When an O atom (of a hydroxyl; neighbours Zn at 2.01 Å (which has 4 O), Ga at 2.15 Å (5 O), In at 2.30 Å (5 O); H at 0.993 Å; 0.99 Å from the defect) at interstitial H (charge +1; as a hydroxyl; nearest metals Zn at 2.5 Å, Ga at 2.6 Å, Zn at 2.6 Å, In at 2.6 Å and In at 2.8 Å) in amorphous InGaZnO4 of low density (4.75 g/cm³) is calculated with HSE06 on r2SCAN geometries (remark: such values missed their lab check; a learned potential made the glass), the ¹⁷O quadrupolar coupling constant C_Q is -4.11 MHz and the asymmetry η$_{Q}$ of the quadrupole coupling tensor is 0.39.